Simulation summary

formula, symmetry, case, method, remark, result
Si, "Fd-3m, #227", "substitutional Sn solute on the Si site at a coherent (111) twin boundary, charge 0, relative to its site in the bulk", HSE06 on r2SCAN geometries (VASP), not checked against measurements, segregation energy in a hexagonally stacked layer 1.2 Å from the fault centre -0.050 eV; relative energy of the site with local cubic stacking at a distance of 2.0 Å from the middle of the fault -0.014 eV
SiC, "P63mc, #186", "substitutional Tl on the Si site at the (6,2) double Shockley stacking fault on the (0001) plane, 4H polytype, Zhdanov numbers counted towards the Si face, charge -1, relative to its hexagonal site in the bulk on the polar fault's lower-energy side", PBEsol on rescaled r2SCAN geometries (VASP), not checked against measurements; uncertain by about 0.01 eV from the potential step across the fault, "segregation energy E_seg (negative if favorable) in locally cubic stacking, 0.9 Å from the fault center on the anion-face side 0.199 eV; segregation energy in a cubic-stacked layer 1.6 Å from the fault centre towards the cation face 0.132 eV; segregation energy in a cubic-stacked layer 4.1 Å from the fault centre towards the cation face 0.068 eV"
Ge, Fd-3m, "As on Ge's site at the intrinsic stacking fault on (111), charge 0, with its carrier, as in a heavily doped crystal, relative to its site in the bulk", r2SCAN (VASP), not checked against measurements, segregation energy in a hexagonally stacked layer 0.4 Å from the fault centre -0.052 eV; segregation energy in a hexagonally stacked layer 2.9 Å from the fault centre -0.029 eV; relative energy of the site with local cubic stacking at a distance of 3.7 Å from the middle of the fault -0.037 eV; relative energy of the site with local cubic stacking at a distance of 10.3 Å from the middle of the fault -0.005 eV
GaAs, "F-43m, #216", "Ga-site Be at the (111) ESF, charge -1, relative to its site in the bulk on the polar fault's lower-energy side", HSE06 on r2SCAN geometries (VASP), not checked against measurements; uncertain by about 0.005 eV from the potential step across the fault, "segregation energy E_seg (negative if favorable) in locally cubic stacking, 1.2 Å from the fault center on the anion-face side 0.014 eV; E_seg (hexagonal stacking, 2.0 Å from the fault midplane toward the cation face) 0.033 eV"
Al, Fm-3m, "interstitial N at the coherent twin boundary on (111), relative to its lowest site in the bulk", PBEsol on rescaled r2SCAN geometries (VASP), not checked against measurements, relative energy of the site adjacent to 4 aluminum atoms at a distance of 1.7 Å from the middle of the fault -0.009 eV
GaP, "F-43m, #216", "substitutional In solute on the Ga site at a coherent (111) twin boundary, a rotation twin, charge 0, relative to its site in the bulk", r2SCAN (VASP), not checked against measurements, "relative energy of the site in a hexagonally stacked layer 1.2 Å from the fault centre towards the anion-terminated face -0.028 eV; segregation energy in a cubic-stacked layer 2.0 Å from the fault centre towards the cation face -0.013 eV; segregation energy E_seg (negative if favorable) in locally cubic stacking, 4.3 Å from the fault center on the anion-face side 0.001 eV; segregation energy in a cubic-stacked layer 5.1 Å from the fault centre towards the cation face 0.000 eV; segregation energy E_seg (negative if favorable) in locally cubic stacking, 7.5 Å from the fault center on the anion-face side 0.000 eV"